DFT (PBEsol) predicts that Ti₂CoAl₃ (R3̄m, no. 166) (under 8 GPa) has a lowest zone-center optical phonon frequency (negative if imaginary) of 114.7 cm-1. MACE-MPA-0 (machine-learned potential) predicts that CsHO (Cmc2₁, no. 36) has a lowest zone-center optical phonon frequency (negative if imaginary) of 48.56 cm-1. AM05 predicts that Ag₂B (P6₃/mmc, no. 194) has a lowest zone-center optical phonon frequency (negative if imaginary) of 59.66 cm-1. DFT (PBEsol) gives α-CuInSe₂ a lowest zone-center optical phonon frequency (negative if imaginary) of 56.34 cm-1, a lattice thermal conductivity at 300 K, averaged over x, y and z of 7.578 W m-1 K-1, a 300 K lattice thermal conductivity (LTC) transverse to the c axis of 7.583 W m-1 K-1 and an isotropic average of the lattice thermal conductivity tensor at 300 K in the absence of isotopic disorder of 7.640 W m-1 K-1. As measured, CuInSe2 (I-42d) has a thermal conductivity of 0.086 W/(cm K) (273 K) and a thermal conductivity of 3.7 W/(m K) (chalcopyrite, 300 K). DFT (PBEsol) gives GaS (Pnnm) (+2% uniaxial strain along [100], other dimensions held) a lowest zone-center optical phonon frequency (negative if imaginary) of 63.66 cm-1, a mean electronic dielectric constant ε∞ of 7.287 and a long-wavelength refractive index n∞ averaged over polarisation directions of 2.700. Experiment gives unstrained GaS (P63/mmc) a refractive index of 2.715 (at 633 nm). Experiment gives unstrained GaS (hexagonal, P63/mmc) an electronic permittivity of 5.3 (along c). SevenNet-l3i5 (machine-learned potential) predicts that LuPt (Cmcm, no. 63) (with the lattice vectors of YPt) has a lowest zone-center optical phonon frequency (negative if imaginary) of 54.07 cm-1. rVV10 gives GeTe2 (P21/c) a lowest zone-center optical phonon frequency (negative if imaginary) of 25.35 cm-1. r2SCAN meta-GGA predicts that Ba₂Au₄ZnGaIn₂ (C222, no. 21) (-1% isotropic strain within the (001) plane) has a lowest zone-center optical phonon frequency (negative if imaginary) of 20.25 cm-1.